wurtzite AlN (P63mc, No. 186), defect pair of a C substitutional on N and a B substitutional on Al (C_{N}–B_{Al}), charge +2, Cs symmetry, atom: the defect's C, with 1 B, 1 N and 2 Al as neighbours by DFT (r2SCAN) => largest wavenumber from the one-atom partial Hessian (rest of the lattice frozen) 876 cm^-1, single-atom vibrational frequency along the axis of intermediate stiffness with all other atoms frozen 527 cm^-1, Einstein wavenumber along the softest principal axis (all other atoms fixed) 437 cm^-1